{"formula": "inverse perovskite AlNSc3", "xc": "r2SCAN meta-GGA", "energy of formation [eV/atom]": -1.20}
{"formula": "YGe3", "sg": "Cmcm", "xc": "r2SCAN+rVV10", "energy of formation [eV/atom]": -0.51}
{"formula": "Sc3Sn7", "sg": "Cmmm", "xc": "r2SCAN meta-GGA", "energy of formation [eV/atom]": -0.35}
{"formula": "tetragonal CdNi2O4", "sg": "I4_1/amd", "xc": "r2SCAN+U", "energy of formation [eV/atom]": -1.06}
{"formula": "orthorhombic Br2Hg5O4", "sg": "Ibam", "xc": "r2SCAN meta-GGA", "energy of formation [eV/atom]": -0.45}
{"formula": "tetragonal La2Te", "sg": "I4/mmm", "xc": "r2SCAN meta-GGA", "energy of formation [eV/atom]": -1.21}
{"formula": "VRh", "sg": "Cmmm", "xc": "r2SCAN meta-GGA", "energy of formation [eV/atom]": -0.44}
{"formula": "orthorhombic Al3Au8La3", "sg": "Immm", "xc": "r2SCAN meta-GGA", "energy of formation [eV/atom]": -0.75}